DFT results

Compound, Space group, Case, Method, Remark, Result
Sc2TiO5, "Cmc21, orthorhombic", "Ca at the Sc position (site 1 of 2), 1 in 12", DFT-HSE06, doubtful: it includes the strain energy of another functional's geometry, substitution energy 4.8 eV
In2Al5P3Sb4, Cm, "neutral Al-on-P antisite (next to 1 Al and 3 In), 42-atom cell", DFT-r2SCAN, -, average outward displacement of the defect's nearest neighbors 0.069 Å; greatest distance moved by any host atom 0.146 Å
AgCu2SbSe4, "I-42m, tetragonal", "Si at the Sb position, 1 in 4", BEEF-vdW, -, density of electronic states g(E) within roughly 0.4 eV on either side of the Fermi level 0.383 states/eV per atom
In5Cl3I2, "C2/m, monoclinic", -, DFT-HSE06, -, cell volume per atom 38 Å³/atom
Cs2TlMnCl6, "Fm-3m, cubic", -, SevenNet-l3i5 (machine-learned potential), -, cell volume per atom 32 Å³/atom
TiTaNbRh, "F-43m, cubic", "Zr at the Ta position, 1 in 8", DFT-r2SCAN, -, density of electronic states g(E) within roughly 0.4 eV on either side of the Fermi level 0.899 states/eV per atom
MgLaIrSi2, "I-4m2, tetragonal", "(100) slab, 6.2 Å film", DFT-r2SCAN, -, mean nearest-neighbour (NN) spacing 2.607 Å; extent of the slab's atomic coordinates along the surface normal 4.645 Å; shortest interatomic contact 2.410 Å
InSn2Te3, "P-3m1, trigonal", "(11-20) slab, 4.4 Å film", DFT-r2SCAN, -, calculated band-gap energy 0.0 eV
CoAg2Al2, "I4mm, tetragonal", -, DFT-r2SCAN, -, magnetic moment 0.2 Bohr magnetons per atom
La2AgAu3Sn4, "P-4m2, tetragonal", "neutral missing Au atom (5-fold site), 30-atom cell", DFT-HSE06, -, density of electronic states g(E) within roughly 0.4 eV on either side of the Fermi level 0.343 states/eV per atom
TiNb2Mo3, "Amm2, orthorhombic", "(110) slab, 7.8 Å film", DFT-HSE06, -, density of electronic states g(E) within roughly 0.2 eV on either side of the Fermi level 0.873 states/eV per atom
In2B2As3Sb, "Cm, monoclinic", -, DFT-PBEsol, -, B0 68 GPa
Ba11SrZn12Ga4, "P1, triclinic", -, HISS, -, density of electronic states g(E) within roughly 0.4 eV on either side of the Fermi level 0.684 states/eV per atom
Hf4AuC2P, P-6m2, "(11-20) surface, 8.3 Å film", optPBE-vdW, -, density of electronic states g(E) within roughly 0.2 eV on either side of the Fermi level 0.323 states/eV per atom
TaTiP2, Pc, -, vdW-DF-C09, doubtful: it includes the strain energy of another functional's geometry, mixing energy relative to TiP and TaP in the I41md structure -1.222 meV atom⁻¹
BaCaPt, "P4/nmm, tetragonal", "(100) slab, 4.7 Å film", r²SCAN+rVV10, doubtful, density of electronic states g(E) within roughly 0.2 eV on either side of the Fermi level 0.723 states/eV per atom
In3Ga5Se6S2, P3m1, "neutral Ga vacancy (site 5 of 5), 48-atom cell, from the pure elements", rVV10, -, energy of formation 2.6 eV
Rh2Co, -, "(0001)-oriented film, about 13 Å thick ({111} on the underlying cubic axes), with Ag for the outermost Rh", DFT-PBEsol, -, mean nearest-neighbour (NN) spacing 2.540 Å; vertical height h between the lowest and highest atoms 10.83 Å; distance from a substituted site to the nearest host atom in the film 2.861 Å
PbCdOCl2, "P21/c, monoclinic", "neutral missing Cl atom (2-fold site), 40-atom cell", DFT (LDA), -, net spin magnetic moment per cell 1 μ_B; largest atomic spin magnetic moment 0.497 μ_B
HfVS2Te2, P2/m, -, DFT-r2SCAN, -, density of electronic states g(E) within roughly 0.4 eV on either side of the Fermi level 0.452 states/eV per atom; spin polarization P close to the Fermi level 62.13 %; largest atomic spin magnetic moment 1.504 μ_B
Ta3Nb4Mn, "P4/mmm, tetragonal", -, DFT-HSE06, -, calculated band-gap energy 0.0 eV
Y3Ag2In, "P4/mmm, tetragonal", "(101) slab, 6.8 Å film", DFT-PBEsol, -, γ_surf 1.3 J/m^2
In7GaAsSb7, "Cm, monoclinic", "Te at the Sb position (site 1 of 7), 1 in 21", DFT-r2SCAN, doubtful, substitution energy -0.1 eV
silicon(IV) oxide (SiO2), "P1, triclinic", "Br at the O position (site 3 of 8), 1 in 32", DFT-PBEsol, -, substitution energy 5.3 eV
MgTl2SiSe4, "I-42m, tetragonal", -, DFT-r2SCAN, -, B0 30 GPa
Mg4YAu5, P4/mmm, "Ga substituting for Au (site 1 of 3), 1 in 20", PET-OMat-S (machine-learned potential), -, substitution energy 0.9 eV
Sc2CrH6, Fm-3m, "(111) surface, 15.0 Å film", DFT (LDA), -, ionization potential 3.4 eV
YAl, Pm-3m, -, DFT-r2SCAN, -, density of electronic states g(E) within roughly 0.4 eV on either side of the Fermi level 0.366 states/eV per atom
Co3PdNi3, "R3, rhombohedral", "Zn at the Pd position, 1 in 4", DFT-PBEsol, -, density of electronic states g(E) within roughly 0.4 eV on either side of the Fermi level 1.119 states/eV per atom; spin polarization P close to the Fermi level -61.00 %; net spin magnetic moment per cell 27.79 μ_B; largest atomic spin magnetic moment 1.750 μ_B
CuAu-type NbIr, -, "Rh at the Nb position, 25% Rh", rev-vdW-DF2, -, density of electronic states g(E) within roughly 0.4 eV on either side of the Fermi level 0.588 states/eV per atom
CaMo2Ge2C, P4/mmm, "neutral Mo vacancy, 24-atom cell", N12, -, density of electronic states g(E) within roughly 0.4 eV on either side of the Fermi level 0.560 states/eV per atom
CaLaSi2, "Cmcm, orthorhombic", "(001) slab, 9.8 Å film", DFT-PBEsol, -, γ_surf 1.1 J/m^2